Computed values

According to harmonic transition-state theory on r2SCAN+rVV10//rev-vdW-DF2, the reaction Rh(cod)* + O* → Rh* + cyclo[CH(O)CH2CH2CHCHCH2CH2CH]* on Rh(211) (cod: 1,5-cyclooctadiene) (remark: the same calculation in rev-vdW-DF2 missed its lab check on barriers; the saddle has no imaginary mode on a rigid slab; the saddle is only one stage's, and another may be higher; DFT didn't follow the whole path; the slab's lower magnetic state isn't used) has a base-10 logarithm of the per-site forward rate constant in s⁻¹ at 200 °C and unit coverages of -17.2, a base-10 logarithm of the per-site forward rate constant in s⁻¹ at 300 °C and unit coverages of -12.3, a base-10 logarithm of the per-site forward rate constant in s⁻¹ at 400 °C and unit coverages of -8.8 and a lg(k_rev/s⁻¹) at 300 °C, site-normalised, unit coverages of -3.3. According to harmonic transition-state theory on optB88-vdW//rev-vdW-DF2, the reaction SiF3N(CH3)2* → N(CH3)2* + SiF3* on Si-terminated NiSi2(111) (remark: the same calculation in rev-vdW-DF2 missed its lab check on barriers) has a log10 of the forward rate constant in s⁻¹ at 200 °C of 2.5, a log10 of the forward rate constant in s⁻¹ at 300 °C of 3.9, a log10 of the forward rate constant in s⁻¹ at 400 °C of 4.9, a lg(k_rev/s⁻¹) at 300 °C, site-normalised, unit coverages of -0.2 and a log10 of the reaction probability per gas-surface collision at 300 °C of -8.1. According to harmonic transition-state theory on RPBE//rev-vdW-DF2, the reaction Ta((CH3)3CN)(N(CH3)2)2* → Ta(N(CH3)2)2* + (CH3)3CN* on Al-terminated Al3Ta(110) (remark: the saddle has no imaginary mode on a rigid slab) has a log10 of the forward rate constant in s⁻¹ at 200 °C of -3.6, a log10 of the forward rate constant in s⁻¹ at 300 °C of -0.9, a log10 of the forward rate constant in s⁻¹ at 400 °C of 1.0 and a lg(k_rev/s⁻¹) at 300 °C, site-normalised, unit coverages of 2.8. At the harmonic transition-state theory on RPBE//rev-vdW-DF2 level, scission of surface-bound CCHCHCO into surface-bound CHCHC and CO on Ir(211) shows a log10 of the forward rate constant in s⁻¹ at 200 °C of 9.3, a log10 of the forward rate constant in s⁻¹ at 300 °C of 10.0, a log10 of the forward rate constant in s⁻¹ at 400 °C of 10.6 and a lg(k_rev/s⁻¹) at 300 °C, site-normalised, unit coverages of -2.2. At the harmonic transition-state theory on rev-vdW-DF2 level, the reaction MoCp2Cl2* → Mo(cyclo[CCHCHCHCH])CpCl2* + H* on Mo(110) (remark: this method missed its lab check on barriers; it probably has a faster way to split; no saddle, as the path falls straight to the products; further bonds break past the saddle) shows a log10 of the forward rate constant in s⁻¹ at 200 °C of 13.0, a log10 of the forward rate constant in s⁻¹ at 300 °C of 13.1, a log10 of the forward rate constant in s⁻¹ at 400 °C of 13.1, a lg(k_rev/s⁻¹) at 300 °C, site-normalised, unit coverages of -20.7 and a log10 of the reaction probability per gas-surface collision at 300 °C of 0.0. At the harmonic transition-state theory on rev-vdW-DF2 level, the reaction cyclo[CH2CH2CH2CH2CH2]* → cyclo[CH2CH2CH2CH2CH]* + H* on Hf/N-terminated HfN(100) (remark: this method missed its lab check on barriers; the program warned about an electronic state) shows a log10 of the forward rate constant in s⁻¹ at 200 °C of 0.1, a log10 of the forward rate constant in s⁻¹ at 300 °C of 2.2, a log10 of the forward rate constant in s⁻¹ at 400 °C of 3.7, a lg(k_rev/s⁻¹) at 300 °C, site-normalised, unit coverages of -0.1 and a log10 of the reaction probability per gas-surface collision at 300 °C of -9.7. According to harmonic transition-state theory on RPBE//rev-vdW-DF2, dissociation of adsorbed CH2CHC into CHCHC* and H* on Si-terminated t-MoSi2(112) (tetragonal) has a log10 of the forward rate constant in s⁻¹ at 200 °C of -1.2, a log10 of the forward rate constant in s⁻¹ at 300 °C of 1.3, a log10 of the forward rate constant in s⁻¹ at 400 °C of 3.1 and a lg(k_rev/s⁻¹) at 300 °C, site-normalised, unit coverages of 0.6. At the harmonic transition-state theory on rev-vdW-DF2 level, the reaction Ti(CH3CH(CH3)O)4* → Ti(CH3CH(CH3)O)3(CH3C(CH3)O)* + H* on Al-terminated Al3Ti(110) precovered with 5.9 CH3 per nm² (slab cell with a surface area of 1.87 nm²) (remark: this method missed its lab check on clean surfaces' barriers; an adsorbed state may be short-lived; the barrier may be too low, as DFT didn't follow the whole path; may be too fast, as any rise to the separated fragments isn't counted) shows a log10 of the forward rate constant in s⁻¹ at 200 °C of -9.1, a log10 of the forward rate constant in s⁻¹ at 300 °C of -6.2 and a log10 of the forward rate constant in s⁻¹ at 400 °C of -4.2. According to harmonic transition-state theory on rev-vdW-DF2, the reaction Cu(iPr-amd)* → Cu* + iPr-amd* on Cu(111) (iPr-amd: N,N'-diisopropylacetamidinate) (remark: this method missed its lab check on barriers) has a log10 of the forward rate constant in s⁻¹ at 200 °C of 8.2, a log10 of the forward rate constant in s⁻¹ at 300 °C of 8.9, a log10 of the forward rate constant in s⁻¹ at 400 °C of 9.4, a lg(k_rev/s⁻¹) at 300 °C, site-normalised, unit coverages of 10.3 and a log10 of the reaction probability per gas-surface collision at 300 °C of 0.0. At the harmonic transition-state theory on r2SCAN+rVV10//rev-vdW-DF2 level, the decomposition of surface-bound Ta(CH3)2Cl2 to surface-bound Ta(CH3)Cl2 and CH3 on silicon-terminated TaSi2(10-12) (remark: the same calculation in rev-vdW-DF2 missed its lab check on barriers; the surface itself rearranges; the saddle has no imaginary mode on a rigid slab; the saddle is mainly another motion than the bond's breaking) shows a log10 of the forward rate constant in s⁻¹ at 200 °C of 8.8, a log10 of the forward rate constant in s⁻¹ at 300 °C of 9.5, a log10 of the forward rate constant in s⁻¹ at 400 °C of 10.0 and a lg(k_rev/s⁻¹) at 300 °C, site-normalised, unit coverages of -3.2. At the harmonic transition-state theory on optB88-vdW//rev-vdW-DF2 level, CCHC(a) → CHC(a) + C(a) on Ru(0001) precovered with 3.9 × 10¹⁴ O atoms/cm² (slab cell with a surface area of 1.02 nm²) (remark: the same calculation in rev-vdW-DF2 missed its lab check on clean surfaces' barriers; the barrier may be too high, as the path starts above the reactants' lowest state) shows a log10 of the forward rate constant in s⁻¹ at 200 °C of -0.1, a log10 of the forward rate constant in s⁻¹ at 300 °C of 2.3, a log10 of the forward rate constant in s⁻¹ at 400 °C of 4.0 and a lg(k_rev/s⁻¹) at 300 °C, site-normalised, unit coverages of 5.7. According to harmonic transition-state theory on optB88-vdW//rev-vdW-DF2, the reaction CH2CHCH* → CHCHCH* + H* on Al/Co-terminated CoAl(110) (remark: the same calculation in rev-vdW-DF2 missed its lab check on barriers) has a log10 of the forward rate constant in s⁻¹ at 200 °C of 9.4, a log10 of the forward rate constant in s⁻¹ at 300 °C of 10.0, a log10 of the forward rate constant in s⁻¹ at 400 °C of 10.4 and a lg(k_rev/s⁻¹) at 300 °C, site-normalised, unit coverages of 7.1. According to harmonic transition-state theory on rev-vdW-DF2, the reaction Ta(N(CH3)2)4N* + H* → Ta(N(CH3)2)3N* + HN(CH3)2* on N-terminated ε-TaN(10-11) (remark: this method missed its lab check on barriers) has a base-10 logarithm of the per-site forward rate constant in s⁻¹ at 200 °C and unit coverages of -10.4, a base-10 logarithm of the per-site forward rate constant in s⁻¹ at 300 °C and unit coverages of -6.3, a base-10 logarithm of the per-site forward rate constant in s⁻¹ at 400 °C and unit coverages of -3.3 and a lg(k_rev/s⁻¹) at 300 °C, site-normalised, unit coverages of -16.1. At the harmonic transition-state theory on optB88-vdW//rev-vdW-DF2 level, Al(CH3)ClF* → AlClF* + CH3* on Al/Rh-terminated RhAl(110) (remark: the same calculation in rev-vdW-DF2 missed its lab check on barriers) shows a log10 of the forward rate constant in s⁻¹ at 200 °C of 8.4, a log10 of the forward rate constant in s⁻¹ at 300 °C of 9.1, a log10 of the forward rate constant in s⁻¹ at 400 °C of 9.5, a lg(k_rev/s⁻¹) at 300 °C, site-normalised, unit coverages of 10.6 and a log10 of the reaction probability per gas-surface collision at 300 °C of 0.0. At the harmonic transition-state theory on RPBE//rev-vdW-DF2 level, the formation of Ti(CH3)* and CH4* from Ti(CH3)2* and H* on the Si-terminated (021) surface of C49-TiSi2 (lattice constants a < c < b) (remark: a bond is so stretched that an adsorbate may be little more than its pieces; the barrier may be far too high, as the path may not begin at the reactant's lowest pose; the path may not begin at the reactant's pose) shows a base-10 logarithm of the per-site forward rate constant in s⁻¹ at 200 °C and unit coverages of 2.5, a base-10 logarithm of the per-site forward rate constant in s⁻¹ at 300 °C and unit coverages of 4.5 and a base-10 logarithm of the per-site forward rate constant in s⁻¹ at 400 °C and unit coverages of 5.9. At the harmonic transition-state theory on rev-vdW-DF2 level, the NH3 + Cl → NH2 + HCl reaction with all species adsorbed on Al/Ni-terminated NiAl(110) (remark: this method missed its lab check on barriers) shows a base-10 logarithm of the per-site forward rate constant in s⁻¹ at 200 °C and unit coverages of -1.7, a base-10 logarithm of the per-site forward rate constant in s⁻¹ at 300 °C and unit coverages of 0.7, a base-10 logarithm of the per-site forward rate constant in s⁻¹ at 400 °C and unit coverages of 2.3 and a lg(k_rev/s⁻¹) at 300 °C, site-normalised, unit coverages of 10.1. According to harmonic transition-state theory on optB88-vdW//rev-vdW-DF2, the reaction ScCp2* + AlH3Cl* → ScHCp2* + AlH2Cl* on Al/Sc-terminated Al3Sc(111) (remark: the same calculation in rev-vdW-DF2 missed its lab check on barriers; only an estimate, as no saddle converged) has a base-10 logarithm of the per-site forward rate constant in s⁻¹ at 200 °C and unit coverages of 11.1, a base-10 logarithm of the per-site forward rate constant in s⁻¹ at 300 °C and unit coverages of 11.2, a base-10 logarithm of the per-site forward rate constant in s⁻¹ at 400 °C and unit coverages of 11.4 and a lg(k_rev/s⁻¹) at 300 °C, site-normalised, unit coverages of 8.4. According to harmonic transition-state theory on RPBE//rev-vdW-DF2, the reaction HMe-amd* → Me-amd* + H* on Si-terminated CoSi2(111) (HMe-amd: N,N'-dimethylacetamidine, Me-amd: N,N'-dimethylacetamidinate) has a log10 of the forward rate constant in s⁻¹ at 200 °C of 1.3, a log10 of the forward rate constant in s⁻¹ at 300 °C of 3.2, a log10 of the forward rate constant in s⁻¹ at 400 °C of 4.5, a lg(k_rev/s⁻¹) at 300 °C, site-normalised, unit coverages of 2.7 and a log10 of the reaction probability per gas-surface collision at 300 °C of -10.8. According to harmonic transition-state theory on RPBE//rev-vdW-DF2, the reaction Ti(CH3CH(CH2)CH3)(N(CH3)2)2Cl* + H* → Ti(N(CH3)2)2Cl* + CH3CH(CH3)CH3* on Al-terminated γ-TiAl(110) has a base-10 logarithm of the per-site forward rate constant in s⁻¹ at 200 °C and unit coverages of 5.7, a base-10 logarithm of the per-site forward rate constant in s⁻¹ at 300 °C and unit coverages of 7.0, a base-10 logarithm of the per-site forward rate constant in s⁻¹ at 400 °C and unit coverages of 8.0 and a lg(k_rev/s⁻¹) at 300 °C, site-normalised, unit coverages of -6.6. At the harmonic transition-state theory on rev-vdW-DF2 level, the reaction SiCl2I2* → SiCl2I* + I* on Si-terminated tetragonal WSi2(112) (remark: this method missed its lab check on barriers; an adsorbate has partly split) shows a log10 of the forward rate constant in s⁻¹ at 200 °C of 11.1, a log10 of the forward rate constant in s⁻¹ at 300 °C of 11.2 and a log10 of the forward rate constant in s⁻¹ at 400 °C of 11.3. At the harmonic transition-state theory on r2SCAN+rVV10//rev-vdW-DF2 level, the reaction CH3NH2* → CH3* + NH2* on Si-terminated NbSi2(10-12) (remark: the same calculation in rev-vdW-DF2 missed its lab check on barriers; the surface itself rearranges) shows a log10 of the forward rate constant in s⁻¹ at 200 °C of -2.3, a log10 of the forward rate constant in s⁻¹ at 300 °C of 0.6 and a log10 of the forward rate constant in s⁻¹ at 400 °C of 2.7. According to harmonic transition-state theory on r2SCAN+rVV10//rev-vdW-DF2, the reaction C2H5* → CH3* + CH2* on Si-terminated IrSi(011) (axes b < a < c) (remark: the same calculation in rev-vdW-DF2 missed its lab check on barriers) has a log10 of the forward rate constant in s⁻¹ at 200 °C of -8.2, a log10 of the forward rate constant in s⁻¹ at 300 °C of -4.5, a log10 of the forward rate constant in s⁻¹ at 400 °C of -2.0 and a lg(k_rev/s⁻¹) at 300 °C, site-normalised, unit coverages of -5.6. At the harmonic transition-state theory on r2SCAN+rVV10//rev-vdW-DF2 level, WBr* dissociation to W* and Br* on the W(110) surface (remark: the same calculation in rev-vdW-DF2 missed its lab check on barriers) shows a log10 of the forward rate constant in s⁻¹ at 200 °C of 9.4, a log10 of the forward rate constant in s⁻¹ at 300 °C of 9.9, a log10 of the forward rate constant in s⁻¹ at 400 °C of 10.3 and a lg(k_rev/s⁻¹) at 300 °C, site-normalised, unit coverages of 8.3. According to harmonic transition-state theory on optB88-vdW//rev-vdW-DF2, loss of a C atom from CH2C(O)CHC(C)O* to the Co(0001) surface, leaving CH2C(O)CHCO* + C* (remark: the same calculation in rev-vdW-DF2 missed its lab check on barriers) has a log10 of the forward rate constant in s⁻¹ at 200 °C of 4.1, a log10 of the forward rate constant in s⁻¹ at 300 °C of 5.8, a log10 of the forward rate constant in s⁻¹ at 400 °C of 7.0 and a lg(k_rev/s⁻¹) at 300 °C, site-normalised, unit coverages of 6.9.